DFT results

alpha-Al2O3 (R-3c), N–Ga defect pair (N(O)–Ga(Al)), charge 0, spin 1/2, about C1 symmetry, nucleus: Al with 5 O at 1.84 to 2.02 Å and 1 N at 2.01 Å, 2.01 Å from the atom with the most spin by HSE06 hybrid DFT => ²⁷Al quadrupolar coupling constant -3.57 MHz, asymmetry parameter η 0.77, atomic spin population (Voronoi partitioning) 0.013 electrons, s contribution to the site's PAW-sphere spin magnetisation 0.001 electrons, PAW-sphere p spin population of the atom 0.004 electrons, d-projected spin magnetization within the atom's PAW sphere 0.004 electrons
wurtzite AlN, Mg–Mg defect pair (Mg(Al)–Mg(Al)), charge 0, spin 1, about Cs symmetry, nucleus: Al with 4 N at 1.87 to 1.91 Å, 4.43 Å from the atom with the most spin, mean of 2 alike by HSE06 hybrid DFT => ²⁷Al quadrupolar coupling constant 5.50 MHz, asymmetry parameter η 0.49, atomic spin population (Voronoi partitioning) -0.004 electrons, s contribution to the site's PAW-sphere spin magnetisation -0.003 electrons, PAW-sphere p spin population of the atom -0.004 electrons, d-projected spin magnetization within the atom's PAW sphere 0.003 electrons